Calculated properties

PBE+D3(BJ) gives an isolated sheet of monoclinic BiSbTe$_3$ in Cm (number of layers: 1) an electron affinity of 4.26 eV. optB88-vdW predicts that a sheet of Ti2Te2P in R-3m (2 layers) has a density of states within about 0.2 eV of the Fermi level of 0.461 states/eV per atom. PET-OMat-S (machine-learned potential) predicts that a neutral C interstitial in CrSiTe3 in R-3 (30-atom cell, from the pure elements) (remark: doubtful: it includes the strain energy of another functional's geometry) has a formation energy of 2.82 eV. r2SCAN predicts that the neutral sulfur vacancy (site 3 of 3) in trigonal Sn$_2$S$_3$Te in P3m1 (periodic cell with 24 atoms) has a density of states within about 0.4 eV of the Fermi level of 0.241 states/eV per atom.